First-principles data

r2SCAN predicts that S-site Se in a sheet of YSI (1 in 12) has a valence band maximum below the vacuum level of 6.92 eV. HSE06 predicts that the (11-20) surface of BaCuSb in P63/mmc (9.1 Å film) has a calculated energy gap of 1.29 eV. BEEF-vdW gives the (010) facet of BaAu₂VSe₄ in I222, No. 23 (7.8 Å film) a conduction band minimum below the vacuum level of 5.02 eV. HSE06 predicts that a neutral Tc vacancy in Cs2TcCl4I2 in I4/mmm (36-atom cell, from the pure elements) (remark: doubtful: it includes the strain energy of another functional's geometry) has a defect formation energy of 3.10 eV.